Q: What does r2SCAN molecular dynamics give for the recoil ejection of H from the surface of H:Si0.5Ge0.5(100)-2×1 with one terminal H on each of the two atoms of every dimer (kick along the outward normal to the H atom, which has 1 H-Ge bond to the surface and is outermost, 1.22 nm² cell at 0 K, one trajectory after a recoil of 3.324 eV)?
A: The pull-back force on H at 2.26 fs is 2.62 eV/Å, the pull-back force on H at 5.23 fs is 2.15 eV/Å, the pull-back force on H at 9.63 fs is 0.71 eV/Å and the pull-back force on H at 15.85 fs is 0.30 eV/Å.